Simulation summary

[DD-r²SCAN] alpha-quartz silicon dioxide, O-site N, net spin 1 μB at charge 0 and 0 μB at charge -1 (remark: such values missed their lab check): emission width at 0 K (electron capture at charge 0) = 0.75 eV, emission width at 0 K (hole capture at charge -1) = 0.75 eV
[transition-state theory on ωB97M-V//r²SCAN+rVV10] a-Si₃N₄ with 4.3 NH₂/nm² and 4.3 NH/nm², reaction [CHO2]* + Ru(EtCp)2 → EtCp* + [CHO2]Ru(EtCp) (Ru(EtCp)2 = bis(ethylcyclopentadienyl)ruthenium) at a full inhibitor layer of HCOOH (bound by HCOOH + NH2* → CHO2* + NH3; 4.3 per nm²), less one molecule per cell,, 1.16 nm² cell, gas at 10 Pa (remark: not checked against measurements; a higher saddle may lie on the way; crowded by its periodic images; from a constrained structure, not a true saddle; its edge-sharing tetrahedra may be unusually reactive; one patch of a glass that a learned potential made; the slab has a lower form; with estimated vibrations): log10 of the rate constant of the reaction from the adsorbed state in s⁻¹ (250 °C) = -29.2